We ran r2SCAN on an In atom (bonded to 5 O; 3.02 Å from the defect) at an O vacancy (charge 0; the missing O was bonded to 2 In and 1 Ga; nearest metals Ga at 1.1 Å, In at 2.0 Å, In at 3.0 Å, Zn at 3.2 Å and In at 3.6 Å) in amorphous InGaZnO4 (cooled at 270 K/ps) (remark: not checked against measurements; a learned potential made the glass; includes a lasting rearrangement of the glass; with the core hole its sign may differ) and found that its initial-state In 1s binding-energy shift (relative to its element's mean in the defect-free film) is 0.07 eV and its initial-state In 1s binding-energy shift (relative to the same atom without the defect) is -0.50 eV.